Calculated properties

- monoclinic MgMnF₄ (C2/c): r2SCAN+U shifted to the HSE06 gap refractive index extrapolated to infinite wavelength 1.46, ε_∞ 2.12, optical constant n at 589 nm 1.46, optical anisotropy Δn in the long-wavelength limit 0.011, birefringence at 589 nm 0.011, Abbe number (ν_d) 91 [experiment: MgMnF4 (phase not stated): refractive index 1.42 (at 589 nm, middle principal value)]
- monoclinic LiTlNd₂Mo₄O₁₆ (C2/c): r2SCAN shifted to the HSE06 gap refractive index extrapolated to infinite wavelength 2.12, ε_∞ 4.51, optical constant n at 589 nm 2.19, optical anisotropy Δn in the long-wavelength limit 0.034, birefringence at 589 nm 0.039, Abbe number (ν_d) 23